{"compound": "Co3RuNi4Si4", "space_group": "Cc", "method": "SevenNet-l3i5 (machine-learned potential)", "remark": "doubtful: it relaxed to a cell whose proportions differ from the given one's by over 8%", "heat of formation [eV/atom]": -0.51}
{"compound": "RbY2TlSe4", "space_group": "P-6m2", "system": "+2% biaxial strain in the (11-20) plane", "method": "HSE06", "theoretical minimum direct energy gap [eV]": 3.271, "hole effective mass mh* harmonically averaged over directions [m_0]": 0.655, "strain energy per atom [meV/atom]": 5.616, "mean in-plane stress (negative in compression) [GPa]": 1.506}
{"compound": "Cu4Hg2SnGeSe8", "space_group": "No. 38", "method": "r²SCAN", "longest center-to-vertex distance in the Se coordination polyhedron [Å]": 2.708}
{"compound": "intermetallic TaTi5Pt2", "space_group": "No. 115", "method": "r2SCAN-L", "N(E) within ~0.2 eV of EF [states/eV per atom]": 0.959}
{"compound": "PtGe4 (platinum germanide)", "space_group": "No. 152", "method": "r²SCAN", "heat of formation [eV/atom]": -0.05}
{"compound": "HgSnSTe", "space_group": "No. 11", "method": "GGA-PBEsol", "remark": "doubtful: the result may have an error that comes from the set-up or the analysis", "⟨dNN⟩ (Hg site, 6-fold coordination) [Å]": 3.047}
{"compound": "CrPt5P", "space_group": "P4/mmm", "system": "spins parallel", "method": "LDA", "cell volume per atom [A^3/atom]": 14.5}
{"compound": "TiVCSi", "space_group": "No. 164", "method": "HSE06", "theoretical E_gap [eV]": 0.00}